Computed values

r²SCAN+rVV10 predicts that InGaSb2(100) [zincblende (110)] covered by AgInSe2(101), coincidence cell 2 has a work of separation W_sep of 0.693 J/m^2, a shortest nearest-neighbour distance across the interface of 2.65 Å and an interface dipole of 0.587 eV.
r²SCAN+rVV10 with HSE06 band edges predicts that the SnO2(101)/TiS3(001) heterointerface, coincidence cell 3 has a valence band offset ΔEv (positive if lower in TiS3) of -1.74 eV and a conduction band offset ΔEc (positive if lower in TiS3) of 0.0219 eV.
r²SCAN+rVV10 gives B6O(0001) covered by monoclinic MoO2(010) a shortest nearest-neighbour distance across the interface of 1.39 Å and an interface dipole of 1.36 eV.
r²SCAN+rVV10 gives tetragonal Ti5Te4 (No. 87) a calculated density of 6.17 g/cm³, a formation energy ΔEcp relative to the most competing phases of -73 meV per atom, a cohesive energy of the solid of 4.64 eV/atom and a Fermi-level density of states of 0.49 per eV per atom.